Calculated properties

| formula | symmetry | functional | bulk modulus K [GPa] |
|---|---|---|---|
| TiCuNiGa | F-43m | GGA-PBEsol | 168 |